{"compound": "orthorhombic CrFe14Si", "space_group": "Cmmm, #65", "method": "DFT-r2SCAN", "plasma frequency ωp [eV]": 3.63, "rms Fermi velocity ⟨v_F²⟩^(1/2) [×10⁵ m/s]": 3.23, "product of resistivity and mean free path [×10⁻¹⁶ Ω m²]": 14.9, "lowest Drude plasma frequency [eV]": 3.51, "largest intraband plasma frequency [eV]": 3.77, "resistivity × MFP along the best axis [×10⁻¹⁶ Ω m²]": 14.0}
{"compound": "rhombohedral BInPt3", "space_group": "R-3m, #166", "method": "DFT-r2SCAN", "plasma frequency ωp [eV]": 5.34, "rms Fermi velocity ⟨v_F²⟩^(1/2) [×10⁵ m/s]": 8.61, "product of resistivity and mean free path [×10⁻¹⁶ Ω m²]": 15.7, "lowest Drude plasma frequency [eV]": 4.34, "largest intraband plasma frequency [eV]": 6.92, "resistivity × MFP along the best axis [×10⁻¹⁶ Ω m²]": 9.55}
{"compound": "tetragonal Mn2Ni3Zn", "space_group": "P4/mmm, #123", "method": "DFT-r2SCAN", "plasma frequency ωp [eV]": 5.82, "rms Fermi velocity ⟨v_F²⟩^(1/2) [×10⁵ m/s]": 6.87, "product of resistivity and mean free path [×10⁻¹⁶ Ω m²]": 12.4, "lowest Drude plasma frequency [eV]": 5.78, "largest intraband plasma frequency [eV]": 5.92, "resistivity × MFP along the best axis [×10⁻¹⁶ Ω m²]": 11.8}
{"compound": "orthorhombic Cu5MgPd6", "space_group": "Immm, #71", "method": "DFT-r2SCAN", "plasma frequency ωp [eV]": 5.51, "rms Fermi velocity ⟨v_F²⟩^(1/2) [×10⁵ m/s]": 8.31, "product of resistivity and mean free path [×10⁻¹⁶ Ω m²]": 13.7, "lowest Drude plasma frequency [eV]": 5.41, "largest intraband plasma frequency [eV]": 5.62, "resistivity × MFP along the best axis [×10⁻¹⁶ Ω m²]": 13.5}
{"compound": "monoclinic Mg3Pd2Y2", "space_group": "C2/m, #12", "method": "DFT-r2SCAN", "plasma frequency ωp [eV]": 3.87, "rms Fermi velocity ⟨v_F²⟩^(1/2) [×10⁵ m/s]": 4.97, "product of resistivity and mean free path [×10⁻¹⁶ Ω m²]": 17.9, "lowest Drude plasma frequency [eV]": 2.85, "largest intraband plasma frequency [eV]": 4.95, "resistivity × MFP along the best axis [×10⁻¹⁶ Ω m²]": 11.8}
{"compound": "tetragonal BiO2Y2", "space_group": "I4/mmm, #139", "method": "DFT-r2SCAN", "plasma frequency ωp [eV]": 4.80, "rms Fermi velocity ⟨v_F²⟩^(1/2) [×10⁵ m/s]": 12.3, "product of resistivity and mean free path [×10⁻¹⁶ Ω m²]": 26.3, "lowest Drude plasma frequency [eV]": 0.29, "largest intraband plasma frequency [eV]": 5.87, "resistivity × MFP along the best axis [×10⁻¹⁶ Ω m²]": 17.5}
{"compound": "cubic InMnRh2", "space_group": "Fm-3m, #225", "method": "DFT-r2SCAN", "plasma frequency ωp [eV]": 3.65, "rms Fermi velocity ⟨v_F²⟩^(1/2) [×10⁵ m/s]": 4.96, "product of resistivity and mean free path [×10⁻¹⁶ Ω m²]": 19.9}
{"compound": "cubic Co6SiY12", "space_group": "Im-3, #204", "method": "DFT-r2SCAN", "plasma frequency ωp [eV]": 1.03, "rms Fermi velocity ⟨v_F²⟩^(1/2) [×10⁵ m/s]": 1.39, "product of resistivity and mean free path [×10⁻¹⁶ Ω m²]": 73.0, "transport spin polarization Pt [%]": 38}